Calculated properties

compound; space group; case; functional; remark; result; experimental value
Li2PbPH; #63; -; HSE; -; DOS near E_F (about ±0.4 eV) 0.067 states/eV per atom; -
CaRhSi; #129; -; optB88-vdW; -; DOS near E_F (about ±0.4 eV) 0.538 states/eV per atom; -
Co2AsTe2; -; sheet; HISS+SOC; doubtful; electron work function 5.27 eV; -
SrCaTi2O6; #123; m/n superlattice, m = 1, n = 1; revTPSS; -; "strong optical absorption onset E_onset at 10 μm⁻¹ 2.775 eV; optical reflectivity at a wavelength of 589 nm 21.78 %; refractive index n (λ = 589 nm) 2.750; optical extinction coefficient at a wavelength of 589 nm 0.000; refractive index n (λ = 193 nm) 2.031; optical extinction coefficient at a wavelength of 193 nm 0.906"; -
hcp Au; P63/mmc; -; SevenNet-l3i5 (machine-learned potential); -; "G_VRH 15.95 GPa; E_VRH 46.04 GPa; c11 177.2 GPa; c12 135.2 GPa; c13 123.3 GPa; c33 135.5 GPa"; Au (fcc, Fm-3m): shear modulus 28 GPa (polycrystal), Young's modulus 78 GPa
CaPbCu4O6; P21/m; 2 + 2 superlattice; SevenNet-l3i5 (machine-learned potential); -; volume 13.5 A^3/atom; -
FePt4Pd3; #139; -; GGA-PBEsol; doubtful; magnetic moment per atom 0.65 μB/atom; -
Sb2S2Te; -; atomically thin sheet, parallel bilayer, S-on-Sb stacking; r²SCAN+rVV10; -; binding energy per unit area between the two layers 0.276 J m-2; -